DFT results

1. bare Mo(110) surface relative to amorphous HfO2 with 6.7 OH nm⁻², initial uptake of MoCl5 after the inhibitor (dimethylamino)trimethylsilane (100 Pa; a full layer wherever it stays), precursor pressure at the surface 10 Pa: transition-state theory on rev-vdW-DF2//r²SCAN+rVV10 (no better than guessing on published processes) (remark: this method missed its lab check on sticking probabilities; first steps on ideal surfaces, not a film's selectivity; one patch of a glass that a learned potential made; this approach missed its lab check on selectivity; uptake on Mo(110) may be too high) log10 of the relative uptake rate on Mo(110) versus HfO2 at 250 °C 7.5